First-principles data

IGZO in P2/m, #10, point defect Sb_Ga, cation-ordered cell, M = 0 μB at charge +2, M = 1 μB at charge +1; HSE (remark: one charge is never the lowest (negative U); such values missed their lab check); relaxation energy (charge +2, from the geometry of charge +1): 1.32 eV; Huang Rhys factor (charge +2, from the geometry of charge +1): 39; effective phonon energy (charge +2, along the +2/+1 configuration coordinate): 30 meV; effective phonon energy (charge +1, along the +2/+1 configuration coordinate): 25 meV; emission width at 0 K (hole capture at charge +1): 0.54 eV
silicon, Pt_Si–H_i pair, M_tot = 1 μ_B at q = 0, M_tot = 0 μ_B at q = -1; HISS (remark: the spin is unsure; such values missed their lab check); relaxation energy (charge 0, from the geometry of charge -1): 0.17 eV; Huang Rhys factor (charge 0, from the geometry of charge -1): 14; effective phonon energy (charge 0, along the 0/-1 configuration coordinate): 12 meV; relaxation energy (charge -1, from the geometry of charge 0): 0.16 eV; Huang Rhys factor (charge -1, from the geometry of charge 0): 10; effective phonon energy (charge -1, along the 0/-1 configuration coordinate): 16 meV
4H-SiC in P63mc, interstitial Rh, net spin 1 μB at charge +2 and 2 μB at charge +1; HISS (remark: the spin is unsure; such values missed their lab check); relaxation energy (charge +2, from the geometry of charge +1): 0.51 eV; Huang Rhys factor (charge +2, from the geometry of charge +1): 9.0; effective phonon energy (charge +2, along the +2/+1 configuration coordinate): 51 meV; relaxation energy (charge +1, from the geometry of charge +2): 0.47 eV; Huang Rhys factor (charge +1, from the geometry of charge +2): 8.8; effective phonon energy (charge +1, along the +2/+1 configuration coordinate): 48 meV
wurtzite AlN in P63mc, C on N's site, net spin 0 μB at charge +5 and 1 μB at charge +4, in a metastable form at charge +4; DD-r2SCAN (remark: it has rearranged away from the named sites; an unsure charge correction; such values missed their lab check); relaxation energy (charge +5, from the geometry of charge +4): 1.09 eV; Huang Rhys factor (charge +5, from the geometry of charge +4): 27; effective phonon energy (charge +5, along the +5/+4 configuration coordinate): 35 meV; relaxation energy (charge +4, from the geometry of charge +5): 1.19 eV; Huang Rhys factor (charge +4, from the geometry of charge +5): 24; effective phonon energy (charge +4, along the +5/+4 configuration coordinate): 44 meV
zinc-blende SiGe in F-43m, Ni on Si's site, an ordered alloy, net spin 1 μB at charge -1 and 2 μB at charge -2; HSE (remark: the spin is unsure; such values missed their lab check); relaxation energy (charge -1, from the geometry of charge -2): 0.11 eV; Huang Rhys factor (charge -1, from the geometry of charge -2): 7.7; effective phonon energy (charge -1, along the -1/-2 configuration coordinate): 14 meV; relaxation energy (charge -2, from the geometry of charge -1): 0.11 eV; Huang Rhys factor (charge -2, from the geometry of charge -1): 8.2; effective phonon energy (charge -2, along the -1/-2 configuration coordinate): 13 meV
monoclinic hafnium oxide, point defect Se_O, on O bonded to 3 Hf at 2.08 Å on average, magnetization 0 μB per cell at charge 0 and 1 μB per cell at charge -1; HISS (remark: such values missed their lab check); relaxation energy (charge 0, from the geometry of charge -1): 1.02 eV; Huang Rhys factor (charge 0, from the geometry of charge -1): 27; effective phonon energy (charge 0, along the 0/-1 configuration coordinate): 31 meV; effective phonon energy (charge -1, along the 0/-1 configuration coordinate): 28 meV
alpha-quartz silica, Mg_Si–H_i pair, net magnetization 0 μB (q = +1), 1 μB (q = 0), metastable geometry for q = +1; r²SCAN (remark: it has rearranged away from the named sites; such values missed their lab check); relaxation energy (charge 0, from the geometry of charge +1): 4.88 eV
β-silicon nitride, point defect C_i, M_tot = 2 μ_B at q = 0, M_tot = 1 μ_B at q = -1; HSE (remark: such values missed their lab check); relaxation energy (charge 0, from the geometry of charge -1): 1.51 eV; Huang Rhys factor (charge 0, from the geometry of charge -1): 33; effective phonon energy (charge 0, along the 0/-1 configuration coordinate): 42 meV; relaxation energy (charge -1, from the geometry of charge 0): 1.36 eV; Huang Rhys factor (charge -1, from the geometry of charge 0): 21; effective phonon energy (charge -1, along the 0/-1 configuration coordinate): 58 meV
gallium nitride, As_N–v_Ga pair, M_tot = 0 μ_B at q = -1, M_tot = 1 μ_B at q = -2; HISS (remark: the same atoms are lower as another defect; a lower electronic state was found; one charge is never the lowest (negative U); such values missed their lab check); relaxation energy (charge -1, from the geometry of charge -2): 0.73 eV; Huang Rhys factor (charge -1, from the geometry of charge -2): 20; effective phonon energy (charge -1, along the -1/-2 configuration coordinate): 31 meV; relaxation energy (charge -2, from the geometry of charge -1): 1.17 eV; Huang Rhys factor (charge -2, from the geometry of charge -1): 43; effective phonon energy (charge -2, along the -1/-2 configuration coordinate): 25 meV
α-alumina, point defect Ga_Al, M_tot = 0 μ_B at q = 0, M_tot = 1 μ_B at q = -1; HISS (remark: one charge is never the lowest (negative U); from an extrapolated curve; such values missed their lab check); relaxation energy (charge -1, from the geometry of charge 0): 2.07 eV; Huang Rhys factor (charge -1, from the geometry of charge 0): 38
gallium arsenide, point defect Ru_Ga, M_tot = 0 μ_B at q = +1, M_tot = 1 μ_B at q = 0; HSE (remark: such values missed their lab check); relaxation energy (charge +1, from the geometry of charge 0): 0.17 eV; Huang Rhys factor (charge +1, from the geometry of charge 0): 12; effective phonon energy (charge +1, along the +1/0 configuration coordinate): 13 meV; relaxation energy (charge 0, from the geometry of charge +1): 0.17 eV; Huang Rhys factor (charge 0, from the geometry of charge +1): 12; effective phonon energy (charge 0, along the +1/0 configuration coordinate): 14 meV
monoclinic gallium oxide, point defect Te_O, on O bonded to 3 Ga at 1.91 Å on average, magnetization 0 μB per cell at charge +2 and 1 μB per cell at charge +1; HSE (remark: a lower electronic state was found; one charge is never the lowest (negative U); such values missed their lab check); relaxation energy (charge +2, from the geometry of charge +1): 1.78 eV; relaxation energy (charge +1, from the geometry of charge +2): 1.80 eV